Simulation summary

Within r2SCAN+U, AlCr2VO6 (R3) is found to have a volume per atom of 9.5 Å³/atom.
bismuth triiodide (BiI3) (P-31m) was studied in r2SCAN+rVV10, where its crystal density equals 5.69 g/cm3, its decomposition energy ΔEd (compound minus competing phases) equals -142 meV atom⁻¹ and its energy of cohesion equals 2.24 eV atom⁻¹. As measured, BiI3 (R-3) has a cohesive energy of 1.62 eV per atom (heats of formation). As measured, BiI3 (hexagonal, R-3) has a density of 5.778 g/cm³ (288 K).
Within r2SCAN+rVV10, Cs2CaScBr6 (R3m) is found to have a crystal density of 4.03 g/cm3, a decomposition energy ΔEd (compound minus competing phases) of 10 meV atom⁻¹ and an energy of cohesion of 3.78 eV atom⁻¹.
LiCrF6 (R-3) was studied in r2SCAN+U, where its energy cost of F2 loss equals 1.34 eV per molecule and its first-stage gravimetric F2 release capacity equals 5.5 %.